DFT results

adsorbate-free CoSi₂(111) cut to expose an intact Si-Co-Si sandwich layer, Si atom (bonded to O and 3 C) of intact adsorbed SiMe3(OMe), θ = 0.91 nm⁻² by RPBE ΔSCF on r2SCAN+rVV10 geometries (remark: not checked against measurements; the hole is probably overscreened in this small cell) => core-level Si 2p3/2 binding-energy shift (relative to Si bonded to O and 3 C in gaseous SiMe3(OMe), after adding the adsorbate-free surface's work function) 0.38 eV
amorphous Si₃N₄ bearing 4.3 NH₂ groups and 4.3 NH groups per square nanometer, Si atom (bonded to 2 H and I, and to N of the surface) of intact adsorbed SiH2I2, θ = 0.86 nm⁻² by HSE06 ΔSCF on r2SCAN+rVV10 geometries (remark: not checked against measurements; one small patch, and a learned potential made the glass; the surface is metastable, as it has a lower form; partly dissociated, with a bond stretched by over 18%) => binding-energy shift ΔEB of the Si 2p3/2 level from that of Si bound to 2 H and 2 I in gaseous SiH₂I₂ -2.80 eV
clean C54-TiSi₂(001) slab, Si atom (bonded to 2 N and 2 C) of intact adsorbed SiMe2(NMe2)2, θ = 0.64 nm⁻² by PBEsol ΔSCF on r2SCAN+rVV10 geometries (remark: not checked against measurements; the thin slab distorts; the surface is metastable, as it has a lower form; the hole is probably overscreened in this small cell) => core-level Si 2p3/2 binding-energy shift (relative to Si bonded to 2 N and 2 C in gaseous SiMe2(NMe2)2, after adding the adsorbate-free surface's work function) -0.03 eV
bare Co(0001), Si atom (bonded to N and 3 C) of intact adsorbed SiMe3(NMe2), coverage 1.19 per nm² by PBEsol ΔSCF on r2SCAN+rVV10 geometries (remark: not checked against measurements; the hole is probably overscreened in this small cell) => core-level Si 2p3/2 binding-energy shift (relative to Si bonded to N and 3 C in gaseous SiMe3(NMe2), after adding the adsorbate-free surface's work function) 0.19 eV
clean Ru(0001), Si atom (in Cl2Si; bonded to 2 Cl, and to 3 Ru of the surface) of reacted Si2Cl6 (split into ClSi (on Ru), 3 × Cl (on Ru) and Cl2Si (on Ru)), θ = 0.99 nm⁻² by PBEsol ΔSCF on r2SCAN+rVV10 geometries (remark: not checked against measurements; other products may be lower) => binding-energy shift ΔEB of the Si 2p3/2 level from that of Si bound to 3 Cl and one Si in gaseous Si₂Cl₆ after addition of the adsorbate-free surface's work function φ -3.23 eV
amorphous SiO₂ with 4.1 OH groups/nm², Si atom (in C7H18NSi, which has no bond to the surface; bonded to N and 3 C) of reacted trimethyl(pyrrolidino)silane (turned into C7H18NSi (with H from the slab, with no bond to the surface)), θ = 0.69 nm⁻² by r2SCAN ΔSCF on r2SCAN+rVV10 geometries (remark: not checked against measurements; one small patch, and a learned potential made the glass; the surface is metastable, as it has a lower form; other products may be lower) => core-level Si 2p3/2 binding-energy shift (relative to Si bonded to N and 3 C in gaseous SiMe3(NC4H8)) 1.33 eV, initial-state part of the Si 2p3/2 shift (relative to Si bonded to N and 3 C in gaseous SiMe3(NC4H8)) 1.84 eV, final-state (screening) part of the Si 2p3/2 shift (relative to Si bonded to N and 3 C in gaseous SiMe3(NC4H8)) -0.51 eV
monoclinic HfO₂(1̄11) hydroxylated to 2.3 bridged and 2.3 terminal OH groups/nm², Si atom (bonded to 3 C and Cl) of intact adsorbed SiMe3Cl, θ = 0.76 nm⁻² by r2SCAN ΔSCF on r2SCAN+rVV10 geometries (remark: not checked against measurements; at best metastable, as a reacted form is lower) => core-level shift (CLS) of Si 2p3/2 relative to the Si atom with 3 C and one Cl as nearest neighbors in the free Me3SiCl molecule -0.15 eV, initial-state part of the Si 2p3/2 shift (relative to Si bonded to 3 C and Cl in gaseous SiMe3Cl) 0.87 eV, final-state (screening) part of the Si 2p3/2 shift (relative to Si bonded to 3 C and Cl in gaseous SiMe3Cl) -1.02 eV
p(2×1)-O/Mo(110) (0.5 ML, threefold hollow), Si atom (in ClH2Si; bonded to 2 H and Cl, and to O of the surface) of reacted SiH2Cl2 (split into ClH2Si (on O) and Cl (on Mo)), θ = 0.89 nm⁻² by r2SCAN ΔSCF on r2SCAN+rVV10 geometries (remark: not checked against measurements; other products may be lower) => vacuum-referenced Si 2p3/2 binding-energy shift (work function of the adsorbate-free surface added) vs. gas-phase SiH₂Cl₂ (Si bonded to 2 H and 2 Cl) -1.55 eV, Si 2p3/2 initial-state CLS (vs. Si bonded to 2 H and 2 Cl in gas-phase SiH₂Cl₂, adsorbate-free surface work function added) 0.44 eV, final-state (screening) part of the Si 2p3/2 shift (relative to Si bonded to 2 H and 2 Cl in gaseous SiH2Cl2, after adding the adsorbate-free surface's work function) -1.99 eV
hydroxylated wurtzite ZnO(0001), with 5.6 bridging OH per nm², Si atom (in ClH2Si; bonded to 2 H and Cl, and to O of the surface) of the adsorbed product of the step O-H* + SiH2Cl2 → O-SiH2Cl* + HCl, coverage 0.92 per nm² by PBEsol ΔSCF on r2SCAN+rVV10 geometries (remark: not checked against measurements; the slab has an unscreened polarization field; the product may have lower forms) => binding-energy shift ΔEB of the Si 2p3/2 level from that of Si bound to 2 H and 2 Cl in gaseous SiH₂Cl₂ -3.48 eV
pristine NiAl (110) facet, Si atom (bonded to O and 3 C) of intact adsorbed SiMe3(OMe), θ = 1.08 nm⁻² by r2SCAN ΔSCF on r2SCAN+rVV10 geometries (remark: not checked against measurements; the hole is probably overscreened in this small cell) => core-level Si 2p3/2 binding-energy shift (relative to Si bonded to O and 3 C in gaseous SiMe3(OMe), after adding the adsorbate-free surface's work function) 0.29 eV, final-state (screening) part of the Si 2p3/2 shift (relative to Si bonded to O and 3 C in gaseous SiMe3(OMe), after adding the adsorbate-free surface's work function) -1.54 eV
amorphous Al2O3 with 7.2 F per nm², Si atom (bonded to 3 H and N) of intact adsorbed SiH3(NiPr2), coverage 0.90 per nm² by r2SCAN ΔSCF on r2SCAN+rVV10 geometries (remark: not checked against measurements; one small patch, and a learned potential made the glass; the surface is metastable, as it has a lower form; a bond of the surface opens) => Si 2p3/2 core-electron binding energy shift (ΔCEBE) relative to Si attached to 3 H and N in an isolated SiH₃(NiPr₂) molecule 1.38 eV, initial-state part of the Si 2p3/2 shift (relative to Si bonded to 3 H and N in gaseous SiH3(NiPr2)) 2.25 eV, final-state (screening) part of the Si 2p3/2 shift (relative to Si bonded to 3 H and N in gaseous SiH3(NiPr2)) -0.87 eV
amorphous InGaZnO₄ with 6.9 OH groups/nm², Si atom (bonded to 2 N and 2 C) of intact adsorbed SiMe2(NMe2)2, θ = 0.86 nm⁻² by PBEsol ΔSCF on r2SCAN+rVV10 geometries (remark: not checked against measurements; one small patch, and a learned potential made the glass; the surface is metastable, as it has a lower form; a bond of the surface opens) => ΔEb(Si 2p3/2) vs. gas-phase (CH3)2Si[N(CH3)2]2 (Si bonded to 2 N and 2 C) 0.09 eV
clean Cu(111), Si atom (in Cl5Si2; bonded to 3 Cl and Si) of reacted Si2Cl6 (split into Cl5Si2 (on Cu) and Cl (on Cu)), θ = 1.14 nm⁻² by r2SCAN ΔSCF on r2SCAN+rVV10 geometries (remark: not checked against measurements; other products may be lower) => binding-energy shift ΔEB of the Si 2p3/2 level from that of Si bound to 3 Cl and one Si in gaseous Si₂Cl₆ after addition of the adsorbate-free surface's work function φ -2.22 eV, initial-state part of the Si 2p3/2 XPS chemical shift relative to silicon with 3 Cl and one Si as bonded neighbors in Si₂Cl₆ vapor (work function of the surface before adsorption added) -0.07 eV, ΔBE_final-state(Si 2p3/2) relative to Si bonded to 3 Cl and Si in Si₂Cl₆(g) after adding Φ of the adsorbate-free surface -2.15 eV
bare RuAl(110), Si atom (in C6H18N3Si; bonded to 3 N, and to Ru of the surface) of reacted SiH(NMe2)3 (split into C6H18N3Si (on Ru) and H (on Ru)), coverage 1.00 per nm² by RPBE ΔSCF on r2SCAN+rVV10 geometries (remark: not checked against measurements; other products may be lower) => core-level Si 2p3/2 binding-energy shift (relative to Si bonded to H and 3 N in gaseous SiH(NMe2)3, after adding the adsorbate-free surface's work function) -0.99 eV
bare monoclinic ZrO2(-111), Si atom (in SiH3; bonded to 3 H, and to O of the surface) of reacted SiH4 (split into SiH3 (on O) and H (on Zr)), coverage 0.75 per nm² by PBEsol ΔSCF on r2SCAN+rVV10 geometries (remark: not checked against measurements; other products may be lower) => Si 2p3/2 chemical shift referenced to the silicon atom bonded to 4 H in the free SiH₄ molecule -1.46 eV
bare Ge(100), with buckled dimers (p(2×2)), Si atom (in H2ISi; bonded to 2 H and I, and to Ge of the surface) of reacted SiH2I2 (split into H2ISi (on Ge) and I (on Ge)), coverage 0.78 per nm² by HSE06 ΔSCF on r2SCAN+rVV10 geometries (remark: not checked against measurements; other products may be lower; less sure, as electrons probably drifted into a level that the hole pulls down) => binding-energy shift ΔEB of the Si 2p3/2 level from that of Si bound to 2 H and 2 I in gaseous SiH₂I₂ -2.41 eV